Calculated properties

| Compound | Method | Remark | Result |
|---|---|---|---|
| Ag(111)–C40-type TaSi2(11−21) interface | r2SCAN+rVV10 | - | work of separation 2.21 J/m²; work of adhesion (at most twice the metal's surface energy) 2.21 J/m²; contact angle 39 degrees; spacing 2.09 Å |
| MoIr3 deposited on GaP(001) | DFT-r2SCAN | - | interface energy 1.35 J/m² |
| cubic LaAlO3(110)/Ta(110) stack | r2SCAN+rVV10 | an idealized interface; this method failed its lab check | inverse interface capacitance with frozen ions -2.3 m²/F; added equivalent oxide thickness with frozen ions -0.8 Å |
| Li2O(111)/Si(100) heterojunction | r2SCAN+rVV10 with HSE06 band edges | - | valence offset (film less substrate) -3.71 eV; conduction offset (film less substrate) 1.84 eV |
| Sn(100) on Ti-ended Ti2SnC(0001) (211 MAX structure) | r2SCAN+rVV10 | - | work of separation 3.31 J/m²; work of adhesion (at most twice the metal's surface energy) 1.19 J/m²; contact angle 0 degrees; spacing 2.30 Å |
| TiSi(110)/K3Sb(10-11) stack | r2SCAN+rVV10 | - | shortest distance across 2.78 Å; interface dipole 2.58 eV |
| Al0.5Si0.5O1.07N0.46 in contact with GaN | r2SCAN with hybrid band edges | a learned potential made the glass; this method failed a lab check: barrier for electrons | electron barrier 2.838 eV |
| Ti3Ir deposited on InAlAs2(001) | r2SCAN with HSE06 band edges | this method failed its lab check | electron barrier 0.75 eV; hole barrier 0.61 eV |